Computed values

With r2SCAN+rVV10, we obtain for Na2ErYSe4 in P2/m a distance to the next valence band of 0.00 eV.